Computed values

| Compound | Symmetry | Method | Result |
|---|---|---|---|
| MoW2TaS8 | P-6m2 | PBE | calculated bandgap 0.00 eV |
| ReWS4 | P-6m2 | PBE+D3(BJ) | calculated density 8.060 g/cm^3; average nearest-neighbour interatomic distance 2.402 Å; a 3.142 Å; cell length c 12.01 Å; average nearest-neighbor distance at the 6-coordinate Re site 2.397 Å |